1. amorphous Si3N4 with 4.3 NH2 and 4.3 NH per nm², carrying the product of N-H* + Ru(EtCp)(dmpd) → N-Ru(EtCp)* + Hdmpd, H2 adsorbed, 1.16 nm² cell, gas at 10 Pa: transition-state theory on rev-vdW-DF2//r2SCAN+rVV10 (remark: not checked against measurements; includes a rearrangement of the surface; one patch of a glass that a learned potential made; the precursor's own reaction is doubtful; the reference surface relaxed to a lower form; the slab has a lower form) log10 of the equilibrium fractional coverage by the intact molecule at 250 °C, ignoring reactions -8.9
2. B-Nb2O5 [C2/c], Y on Nb's site: DFT (r2SCAN) (remark: this charge state isn't settled) yttrium Bader net charge at a total defect charge of 0 2.30 e, yttrium Bader net charge at a total defect charge of -2 2.27 e